First-principles data

According to DFT (r2SCAN), CdSnO2 (P4/nmm) has a near-Fermi-level density of states (DOS, window half-width ≈ 0.2 eV) of 0.171 states/eV per atom.

At the DFT (PBEsol) level, Pt2Si (P63/mmc) (at 16 GPa) shows a near-Fermi-level density of states (DOS, window half-width ≈ 0.2 eV) of 0.481 states/eV per atom.

At the SCAN level, Pd3AgAuIn (P3m1) (on the lattice of Pd3AgCuIn) shows a near-Fermi-level density of states (DOS, window half-width ≈ 0.2 eV) of 0.331 states/eV per atom.

According to DFT (PBE), ZnCuS2 (Pmc2_1) (-2.25% strain along [100], no Poisson relaxation) has a near-Fermi-level density of states (DOS, window half-width ≈ 0.2 eV) of 0.625 states/eV per atom, an elastic strain energy of 3.286 meV/atom and a σ (uniaxial, tension positive) of -2.413 GPa.